First-principles data

When HgZn2In [F-43m] is calculated with PET-OMat-S (machine-learned potential), the volume per atom is 22.3 Å3/atom.
When SnGeO4 [Cmmm] (+1% uniaxial strain along [100]) is calculated with CHGNet 0.3.0 (machine-learned potential) (remark: without LO-TO splitting), the ω_max(Γ) is 714 cm^-1.
When Ba2O6PbZr [P4/mmm] (+3% uniaxial deformation along [001], cell otherwise fixed) is calculated with GLLB-SC (remark: doubtful), the hole effective mass (harmonic mean over directions) is 0.635 m0.
We ran PBEsol on LiAgGa2O4 [P3m1] (-1.2% uniaxial strain along [0001]) and found that its volume per atom is 11.9 Å3/atom.
We ran PBEsol on KLaC2O6 [Cm] (+3% biaxial strain in the (001) plane) and found that its calculated lowest direct bandgap is 4.091 eV.
We ran PBEsol on Al3C3Sc [P-6m2] and found that its elastic constant C33 is 228.1 GPa, its elastic constant C44 is 2.60 GPa and its Poisson's ratio from the Hill-averaged bulk and shear moduli is 0.421.
When YGaAl2N4 [Pm] is calculated with PBEsol, the m_e* is 0.26 m0.
We ran PBE+U on CoCrO4V [Imma] and found that its formation energy per atom is -2.18 eV atom⁻¹.
We ran EAM (force field) on L12 Ni3Pt and found that its bulk modulus B is 211 GPa.
When AgCl2Na [P4/mmm] is calculated with PBEsol, the volume per atom is 20.8 Å3/atom.
We ran MACE-MPA-0 (machine-learned potential) on Pb8Se7Te [C2/m] and found that its volume per atom is 30.9 Å3/atom.
When Ba4Fe2O7 [P21/c] is calculated with PBE+U, the volume per atom is 16.9 Å3/atom.
When CoAu2Cu3 [P2/m] is calculated with EAM (force field), the volume per atom is 13.5 Å3/atom.
We ran MACE-MPA-0 (machine-learned potential) on Co11Mo2NiTa2 [Amm2] ((001) in-plane biaxial strain of -1.5%) and found that its energy difference ΔE with respect to the unstrained lattice is 7.182 meV/atom and its half-trace of the in-plane stress tensor (compression negative) is -6.577 GPa.
We ran MACE-MPA-0 (machine-learned potential) on Rb6BiAs [P4/mmm] and found that its formation energy per atom is -0.25 eV atom⁻¹.
When γ-CuTi [P4/nmm] (pressurized to 2 GPa) is calculated with rev-vdW-DF2, the calculated band gap is 0.00 eV.
When CaHfO6SrZr [F-43m] is calculated with r²SCAN, the m_e* is 0.52 m0.
When zirconium titanate [I-4m2] is calculated with LDA (remark: doubtful), the lowest zone-center optical phonon frequency (negative if imaginary) is -94.14 cm^-1.
We ran RPBE on Al4C4Nb [P-3m1] and found that its electronic density of states near the Fermi level (within about 0.4 eV) is 0.138 states/eV per atom.
We ran PBEsol on Sc3InN4 [Cmmm] (-2.4% biaxial strain in the (001) plane) and found that its calculated lowest direct bandgap is 0.549 eV.
We ran PBEsol on MgO2Zn [P3m1] ((0001) in-plane biaxial strain of -2.25%) and found that its lattice strain perpendicular to the (0001) planes is 2.408 %.
We ran r²SCAN on NaPbSi [P63/mmc] (remark: doubtful) and found that its electronic density of states near the Fermi level (within about 0.2 eV) is 0.400 states/eV per atom.
When BiLaO6Sc2 [R32] is calculated with PBEsol, the hole effective mass (harmonic mean over directions) is 3.083 m0.
We ran r²SCAN on NiAs-type NbS [P63/mmc] (+2% biaxial strain in the (0001) plane) (remark: without LO-TO splitting) and found that its ω_max(Γ) is 368 cm^-1.